formula & symmetry & method & surface energy [J/m²] \\
\hline
CdGaAsS (11$\bar{2}$0) & R3m, rhombohedral & r²SCAN & 0.55 \\